Computed values

With rev-vdW-DF2, we obtain for the decomposition of Al(CH3)2Cl* to Al(CH3)2* + Cl* on the Al/Ir termination of IrAl(110) in the presence of preadsorbed aluminum (3.9 atoms/nm²) (lateral cell area: 1.02 nm²) (remark: this method missed its lab check on clean surfaces' barriers; the clean surface's value is doubtful) a transition-state energy relative to that on the clean surface, both referenced to the gas phase of 0.05 eV.

With optB88-vdW//rev-vdW-DF2, we obtain for Al(CH3)I on the (101) face of Al/Cu-terminated θ-CuAl2 (remark: the same calculation in rev-vdW-DF2 missed its lab check) a reaction energy to form it from solid aluminum and gaseous CH4, HI and H2 of -1.57 eV.

With optB88-vdW//rev-vdW-DF2, we obtain for the reaction Si3H8* → SiH3SiH2SiH2* + H* on Ni-terminated δ-Ni2Si(100) (axes b < a < c) precovered with 5.7 Cl per nm² (1.05 nm² cell) (remark: not checked against measurements; an adsorbed state may be short-lived; it may split as it lands; an adsorbate has partly split) a surface reaction energy ΔE, each adsorbate in its own cell of -0.46 eV.

Calculations on monoclinic (P21/c) ZrO2 with Sn on 6.25% of the cation sites (clamped to the polar phase's (111) plane at -2% biaxial strain, in its own lowest orientation, one quasi-random Zr30Sn2O64 cell) with r2SCAN+rVV10 (remark: the monoclinic phase is strongly distorted) yield an effective coordination number of tin of 5.8, a mean bond distance of Sn to its bonded neighbours of 2.063 Å, an effective coordination number of zirconium of 6.3, a mean bond distance of Zr to its bonded neighbours of 2.123 Å, an effective coordination number of oxygen of 3.2 and a mean bond distance of O to its bonded neighbours of 2.123 Å.

Calculations on an added O atom (bonded to 1 Hf at 1.98 Å and 2 Mo at 2.00 to 2.06 Å; 1.5 Å outside the electrode's outer plane) at interstitial O (1.5 Å outside the electrode's outer plane) in a stack of monoclinic HfO2(010) between Mo(110) electrodes with 5.6 more O per nm² with PBEsol ΔSCF on r2SCAN geometries (remark: atoms' shifts narrowly missed their lab check; one small model of the interface; the shift's zero is unsure by a few tenths of an eV) yield a BE(O 1s) − mean BE(O 1s in defect-free monoclinic HfO2(010), 3–5.5 Å from the metal) of -0.74 eV, an O 1s initial-state BE shift relative to the average for atoms between 3 and 5.5 Å from the metal in pristine monoclinic HfO2(010) of 0.02 eV and a final-state part of the O 1s CLS vs. the mean line in pristine m-HfO2(010) at 3–5.5 Å from the metal of -0.76 eV.

With HSE06, we obtain for a molybdenum interstitial defect (Mo_i) in Ga1 N1 (charge +2, spin 1, about Cs symmetry, nucleus: Ga with 3 N at 1.81 to 2.07 Å, 1 Mo at 2.31 Å and 1 Ga at 2.73 Å, 2.31 Å from the atom with the most spin) (remark: the isotropic part lacks core polarization) a ⁶⁹Ga A-tensor eigenvalue of least magnitude of -107 MHz, a middle principal value of A(⁶⁹Ga) by magnitude of -108 MHz and a ⁶⁹Ga principal hyperfine coupling constant (largest in magnitude) of -112 MHz.

Calculations on the transition state of the gas-phase protolysis Ru(acac)2(CO)2 + HI → Ru(acac)I(CO)2 + Hacac (singlet path; Hacac: acetylacetone (enol), acac: acetylacetonate) with ωB97X-V yield a length of the forming H–O bond of 1.01 Å and a Mayer bond order between the bond-forming H and O atoms of 0.80.

With r2SCAN, we obtain for a Ga atom (bonded to 4 O; 3.95 Å from the defect) at interstitial H (charge +1; as a hydroxyl; nearest metals Ga at 2.4 Å, Ga at 2.4 Å, Ga at 2.5 Å, Ga at 2.9 Å and Zn at 3.1 Å) in amorphous Ga-Zn-O with Ga:Zn = 5:1 (remark: such values missed their lab check; a learned potential made the glass) a ⁷¹Ga NMR quadrupolar coupling parameter C_Q of -20.5 MHz and an electric-field-gradient (EFG) asymmetry η of 0.53.